Si0.5Ge0.5(100)-(2×1) with one H on each dimer atom, then O added at 6.5 per nm², recoil ejection of O from the surface, kick along the outward normal to the O atom, which has 2 O-Si bonds to the surface and lies 1.21 Å below the highest atom, 1.22 nm² cell at 0 K, one trajectory after a recoil of 12.02 eV by r²SCAN molecular dynamics -> normal kinetic energy of the O atom at 71.88 fs 0.32 eV, normal kinetic energy of the O atom at 99.82 fs 0.24 eV